First-principles data

HSE run on CuGeAsS (R3m), As-site P, 12.5% P doping finished: electronic DOS in a window of about ±0.4 eV centered on the Fermi energy = 0.023 states/eV per atom
GGA-PBEsol run on VPd3 (Pm-3m), Mo substituting for Pd, 1 in 24 finished: electronic DOS in a window of about ±0.4 eV centered on the Fermi energy = 1.059 states/eV per atom, spin polarization around the Fermi energy = 52.73 %, net μ_spin per cell = 6.583 μ_B, largest local magnetic moment (spin contribution) = 1.203 μ_B